Calculated properties

Formula, Space group, Case, Method, Remark, Result
antimony tritelluride (Sb₂Te₃), -, "tellurium recoil atom, tetradymite, CN = 3 (Sb), 140-atom cell, T = 0 K, r2SCAN+rVV10 cell parameters, knock-on direction ≈3° off [000-1] and 121° off the line to a bonded neighbour, straight path missing the Sb atom 4.8 Å ahead by 2.2 Å, E_PKA = 10.9 eV, single trajectory", r2SCAN, not checked against measurements, stored energy of the relaxed damage 2.65 eV
tungsten disulphide (WS₂), -, "tungsten recoil atom, 2H polytype, bonded to 6 S, 150-atom supercell at 0 K, r2SCAN+rVV10 lattice, recoil along [-1 0.52 0.48 0.11], 36° off a bond direction, passing 0.9 Å from the W atom 3.0 Å ahead, single trajectory at 35.7 eV recoil", RPBE on r²SCAN geometries, "not checked against measurements; run without spin, though a magnetic state lies lower", stored energy of the relaxed damage 8.22 eV
MoS2, -, "recoiling S atom, 2H polytype, bonded to 3 Mo, 150-atom cell at 0 K, at r2SCAN+rVV10's lattice, kicked along [0.7 0.3 -1 0.48], 31° from pointing at a bonded neighbour, on a line that passes 0.8 Å from the S atom 4.4 Å ahead, one trajectory after a recoil of 51.4 eV", r2SCAN, not checked against measurements, stored energy of the relaxed damage 6.17 eV
SiC, F-43m, "recoiling C atom, bonded to 4 Si, 184-atom cell at 0 K, kicked along [-0.2 -1 -0.57], 29° from pointing at a bonded neighbour, on a line that passes 0.9 Å from the Si atom 1.6 Å ahead, one trajectory after a recoil of 35.7 eV", RPBE on r²SCAN geometries, not checked against measurements, stored energy of the relaxed damage 5.94 eV
disilicon dinitride oxide (Si₂N₂O), -, "nitrogen recoil atom, sinoite (c < b < a), bonded to 3 Si, 200-atom model, 0 K, kick ~3° from a bond line, into that neighbour, 3° from aiming at a bonded neighbour, 167° off c, trajectory line 0.1 Å from the Si atom 1.7 Å ahead", r²SCAN molecular dynamics, not checked against measurements, total formation energy of the relaxed defects left by a recoil of 74 eV 9.47 eV